First-principles data

With GGA-PBEsol, we obtain for InGa2AlO6 (R3) (-3% uniaxial strain along [1-100]) a lattice parameter c of 13.75 angstrom, a ρ_calc of 6.236 g/cm^3, a mean nearest-neighbor separation of 1.920 angstrom, a minimum first-shell distance around In of 2.066 angstrom, a longest In bond length in the first coordination shell of 2.278 angstrom and a strain averaged over the two transverse directions of 0.993 %. Calculations on wurtzite CdTe (P63mc) with GGA-PBEsol yield an a of 4.585 angstrom, a lattice parameter c of 7.520 angstrom, a ρ_calc of 5.821 g/cm^3, a mean nearest-neighbor separation of 2.811 angstrom and a smallest separation between any cadmium atom and another atom of 2.811 angstrom. Measurements on it find a = 4.58, c = 7.5 Å (wurtzite) and a density of 5.9 g/cm³ (wurtzite, 300 K).